r2SCAN+rVV10 gives R-3m PtCoO2(0001) on R-3 Y6WO12(10-11) (remark: this method failed a lab check: work of separation) an ideal work of separation of 2.48 J m⁻². r2SCAN+rVV10 gives a film of face-centered cubic aluminum(111) on tetragonal tin(100) an ideal work of separation of 1.21 J m⁻², a minimum distance across the interface d_min of 2.85 Å and a contact potential difference Φ(Al) − Φ(Sn) of 0.0484 eV.